{"formula": "ordered Mg0.5Zn0.5O", "sg": "Pmn2_1", "case": "neutral point defect v_Mg, +0.8% equibiaxial strain in (001) ∥ {0001}_hex, supercell size: 32 atoms, pure elemental reservoirs", "xc": "PET-OMat-S (machine-learned potential)", "energy of formation [eV]": 8.01}